First-principles data

Task: estimate the SCAN result for Mn2C (Pnnm) (+0.8% uniaxial strain along [010]) (remark: doubtful).
Answer: axial stress under uniaxial loading (tensile positive) 1.637 GPa

Task: estimate the PBEsol result for Ru3Ti (Imm2).
Answer: atomic volume 13.7 Å³/atom

Task: estimate the HSE06 result for Pt6CrV (P4/mmm).
Answer: net magnetic moment μ 0.48 Bohr magnetons per atom

Q: What does MACE-MPA-0 (machine-learned potential) give for In2Ga3N4Sb (Cm)?
A: The lowest ω_opt(Γ) (< 0 if imaginary) is 60.43 cm-1.